Calculated properties

With optB88-vdW//r2SCAN+rVV10, we obtain for the reaction [C4H9S]* + SiH2(NEt2)2 → NEt2* + [C4H9S]SiH2(NEt2) (SiH2(NEt2)2 = bis(diethylamino)silane) at a full inhibitor layer of butanethiol (bound by BuSH → C4H9S* + ½ H2; 5.7 per nm²) on bare Ru(0001) (1.57 nm² cell) (remark: not checked against measurements; from a constrained structure, not a true saddle) a transition-state energy (relative to the separated reactants) of 6.64 eV and an activation barrier (from the adsorbed state) of 7.45 eV.
Calculations on the reaction CoCp2 → Co(C5H5)* + C5H5* (CoCp2 = bis(cyclopentadienyl)cobalt) on amorphous HfO2 film surface with an areal OH density of 6.7/nm² (A = 1.19 nm² per cell) with optB88-vdW//r2SCAN+rVV10 (remark: not checked against measurements; a structure isn't fully relaxed; its electronic state is in doubt; one patch of a glass that a learned potential made) yield a reaction energy (from the separated reactants to the adsorbed products) of 0.65 eV.